First-principles data

Calculations on MgZr$_{4}$Au$_{5}$ (#123) with r2SCAN meta-GGA yield an imaginary part of the interband dielectric function at 0.5 eV of 57, an imaginary part of the interband dielectric function at 0.75 eV of 42, an imaginary part of the interband dielectric function at 1 eV of 34, an imaginary part of the interband dielectric function at 1.25 eV of 19, an imaginary part of the interband dielectric function at 1.5 eV of 13 and an imaginary part of the interband dielectric function at 2 eV of 9.8.
With r2SCAN meta-GGA, we obtain for CaPt$_{2}$Sn$_{2}$ (#11) an imaginary part of the interband dielectric function at 3 eV of 6.3 and an imaginary part of the interband dielectric function at 5 eV of 6.5.
With r2SCAN meta-GGA, we obtain for YTi4Co5 (P4/mmm) an imaginary part of the interband dielectric function at 0.5 eV of 52, an imaginary part of the interband dielectric function at 0.75 eV of 23, an imaginary part of the interband dielectric function at 1 eV of 13, an imaginary part of the interband dielectric function at 1.25 eV of 14, an imaginary part of the interband dielectric function at 1.5 eV of 17 and an imaginary part of the interband dielectric function at 2 eV of 21.
With r2SCAN meta-GGA, we obtain for Nb$_{6}$RuPd (#139) an imaginary part of the interband dielectric function at 0.5 eV of 94, an imaginary part of the interband dielectric function at 0.75 eV of 95, an imaginary part of the interband dielectric function at 1 eV of 70, an imaginary part of the interband dielectric function at 1.25 eV of 61, an imaginary part of the interband dielectric function at 1.5 eV of 51 and an imaginary part of the interband dielectric function at 2 eV of 32.
With r2SCAN meta-GGA, we obtain for AgAu$_{3}$InGa (#11) an imaginary part of the interband dielectric function at 3 eV of 8.5 and an imaginary part of the interband dielectric function at 5 eV of 4.0.
Calculations on Hf$_{3}$Te$_{2}$ (#139) with r2SCAN+rVV10 yield an imaginary part of the interband dielectric function at 3 eV of 12 and an imaginary part of the interband dielectric function at 5 eV of 12.
Calculations on Ru$_{3}$PtAl$_{4}$ (#166) with r2SCAN meta-GGA yield an imaginary part of the interband dielectric function at 0.5 eV of 48, an imaginary part of the interband dielectric function at 0.75 eV of 24, an imaginary part of the interband dielectric function at 1 eV of 10, an imaginary part of the interband dielectric function at 1.25 eV of 5.4, an imaginary part of the interband dielectric function at 1.5 eV of 4.7 and an imaginary part of the interband dielectric function at 2 eV of 8.7.
Calculations on Sc$_{3}$Ni$_{4}$Sn$_{4}$ (#71) with r2SCAN meta-GGA yield an imaginary part of the interband dielectric function at 0.5 eV of 44, an imaginary part of the interband dielectric function at 0.75 eV of 42, an imaginary part of the interband dielectric function at 1 eV of 36, an imaginary part of the interband dielectric function at 1.25 eV of 26, an imaginary part of the interband dielectric function at 1.5 eV of 18 and an imaginary part of the interband dielectric function at 2 eV of 16.